Calculated properties

3C-carborundum (F4̄3m, No. 216), Cu-on-Si substitution (Cu_Si), charge state 0, 3 unpaired spins by HSE06 (partly with r2SCAN force constants) + T-matrix and Boltzmann transport (remark: the same calculation in r2SCAN missed its lab check; leaves out scattering by the defect's spin or reorientation; may not be converged in the phonon mesh; from a small supercell, whose images affect the defect strongly) → kL (300 K, defect conc. 1e17 cm⁻³) 538 W/m-K, lattice thermal conductivity (LTC) with 1 × 10^18 defects/cm^3 at room temperature 516 W/m-K, κL at room temperature with 1 × 10¹⁹ defects/cm³ 423 W/m-K, lattice heat conductivity for 1 × 10²⁰ defects per cubic centimetre at room temperature 240 W/m-K, phonon heat conductivity for 1 × 10²¹ defects per cubic centimeter at room temperature 104 W/m-K
C (Fd-3m), Ti on C's site, neutral, 1e20 defects/cm³ by HSE06 (partly with r2SCAN force constants) + T-matrix and Boltzmann transport (remark: the same calculation in r2SCAN missed its lab check; from a small supercell, whose images affect the defect strongly) → lattice thermal conductivity (T = 300 K, boundary mean free path Λb = 20 nm) 60.4 W/m-K, lattice thermal conductivity (T = 300 K, boundary mean free path Λb = 100 nm) 151 W/m-K, lattice thermal conductivity (T = 300 K, boundary mean free path Λb = 1000 nm) 276 W/m-K
wurtzite aluminium nitride, Co-on-Al substitution (Co_Al), orientation-averaged, defect charge -1, spin moment 3 μB, concentration 1·10²⁰ cm⁻³, neglecting scattering by free electrons and holes by HSE06 (partly with r2SCAN force constants) + T-matrix and Boltzmann transport (remark: the same calculation in r2SCAN missed its lab check on dopants that give free carriers; the defect's scattering is probably a little low; leaves out scattering by the defect's spin or reorientation) → lattice thermal conductivity (T = 300 K, boundary mean free path Λb = 20 nm) 29.1 W/m-K, lattice thermal conductivity (T = 300 K, boundary mean free path Λb = 100 nm) 60.7 W/m-K, lattice thermal conductivity (T = 300 K, boundary mean free path Λb = 1000 nm) 103 W/m-K
rhombohedral IGZO (ZnInGaO₄) (R3m, No. 160), Li-on-Zn substitution (Li_Zn), modeled as ordered, 1 x 10^20 defects per cm^3 of charge -1, ignoring phonon scattering by free carriers, mean over all directions by r2SCAN + T-matrix and Boltzmann transport (remark: this method missed its lab check on dopants that give free carriers; the defect's scattering is probably a little low; the real, disordered material conducts heat much less well) → κ_lat at room temperature with the defect modeled as a pure force-constant perturbation 22.8 W/m-K
β-Si3N4 (P63/m), Au on Si's site, charge -3, Au relaxed off the site, no free-carrier scattering, averaged over directions by HSE06 (partly with r2SCAN force constants) + T-matrix and Boltzmann transport (remark: the same calculation in r2SCAN missed its lab check on dopants that give free carriers; the defect's scattering is probably a little low; this method makes the pure crystal's conductivity far too high) → kL (300 K, defect conc. 1e17 cm⁻³) 201 W/m-K, lattice thermal conductivity (LTC) with 1 × 10^18 defects/cm^3 at room temperature 184 W/m-K, κL at room temperature with 1 × 10¹⁹ defects/cm³ 127 W/m-K, lattice heat conductivity for 1 × 10²⁰ defects per cubic centimetre at room temperature 43.5 W/m-K
zinc-blende boron nitride, C-on-B substitution (C_B), defect charge -1, C in a relaxed off-site position, scattering by free carriers excluded by r2SCAN + T-matrix and Boltzmann transport (remark: this method missed its lab check on dopants that give free carriers; the defect's scattering is probably a little low) → kL (300 K, defect conc. 1e17 cm⁻³) 813 W/m-K, lattice thermal conductivity (LTC) with 1 × 10^18 defects/cm^3 at room temperature 805 W/m-K, κL at room temperature with 1 × 10¹⁹ defects/cm³ 732 W/m-K, lattice heat conductivity for 1 × 10²⁰ defects per cubic centimetre at room temperature 460 W/m-K, phonon heat conductivity for 1 × 10²¹ defects per cubic centimeter at room temperature 211 W/m-K
α-aluminum(III) oxide (R3̄c, No. 167), Cl-on-O substitution (Cl_O), defect charge +1, conc. 1E20 cm-3, w/o free-carrier scattering, directional avg. by HSE06 (partly with r2SCAN force constants) + T-matrix and Boltzmann transport (remark: the same calculation in r2SCAN missed its lab check on dopants that give free carriers) → κ_lat at room temperature with the defects modeled as pure mass disorder 36.0 W/m-K
α-Ga2O3 (R-3c), C on Ga's site, charge +1, C relaxed off the site, no free-carrier scattering, 1e20 defects/cm³, averaged over directions by HSE06 (partly with r2SCAN force constants) + T-matrix and Boltzmann transport (remark: the same calculation in r2SCAN missed its lab check on dopants that give free carriers; the defect's scattering is probably a little low) → lattice thermal conductivity (T = 300 K, boundary mean free path Λb = 20 nm) 4.88 W/m-K, lattice thermal conductivity (T = 300 K, boundary mean free path Λb = 100 nm) 7.01 W/m-K, lattice thermal conductivity (T = 300 K, boundary mean free path Λb = 1000 nm) 9.94 W/m-K